Simulation summary

Cl substituting for Si at the (101) twin boundary in MnP-type NiSi, 0.99 solute atoms per nm² by PBEsol (remark: not checked against measurements; a lower structure may exist) -> segregation energy from the same sort of site in bulk NiSi (negative if bound) (most stable site) -0.51 eV